Calculated properties

formula, space group, case, functional, remark, change of the net moment by a vacancy [μB]
Zn2SeS, "P-4m2, no. 115", neutral missing selenium atom, HSE06 hybrid DFT, -, 0.00
MgHg4Te5, "I-4m2, no. 119", neutral missing mercury atom, r2SCAN+rVV10, -, 0.00
ThNbC2, "R-3m, no. 166", neutral missing carbon atom, r2SCAN meta-GGA, -, 0.00
Sr2PdAl3, Cm, neutral Pd vacancy, r2SCAN meta-GGA, -, 0.00
Li3CuO2, "Ibam, no. 72", neutral missing oxygen atom, r2SCAN meta-GGA, -, 0.00
Ca3Bi2Te6, "R-3m, no. 166", neutral missing tellurium atom, r2SCAN+rVV10, -, 0.00
Mo3Al4Ge2, "C2, no. 5", neutral missing molybdenum atom, r2SCAN meta-GGA, -, 0.00
Cd4TeS3, "R3m, no. 160", neutral missing cadmium atom, r2SCAN+rVV10, unsure, 0.00
Ti2MnFe3, P63/mmc, neutral Fe vacancy, r2SCAN meta-GGA, -, -2.25
NaLaNi, Cmcm, neutral Ni vacancy, r2SCAN meta-GGA, -, 0.00
Ag2HgSnSeS3, "P1, no. 1", neutral missing selenium atom, r2SCAN+rVV10, -, 0.00
TmHfN2, P4/mmm, neutral N vacancy, r2SCAN meta-GGA, 4f moments left out, 0.00
Zn2SiTe4, "I-42m, no. 121", neutral missing zinc atom, r2SCAN meta-GGA, -, 1.98
double perovskite Sr2GdRuO6, -, neutral missing oxygen atom, r2SCAN meta-GGA, -, 1.1
CaMg3O4, "Cmmm, no. 65", neutral missing oxygen atom, r2SCAN meta-GGA, -, 0.00
Ti2Si2O7, "C2/m, no. 12", neutral missing oxygen atom, HSE06 hybrid DFT, -, 0.00
Mg2In2Se5, P-3m1, neutral Se vacancy, r2SCAN+rVV10, -, 0.00
Gd3Y5O12, "P1, no. 1", neutral missing oxygen atom, r2SCAN meta-GGA, -, 0.00